First-principles data

Na5Mn3P4 (P-42m) by r2SCAN meta-GGA -> volume per atom 20 A^3/atom
Fe₃(PO₄)₂Cl₃ (P1̄) by r2SCAN+U -> theoretical bandgap 1.4 eV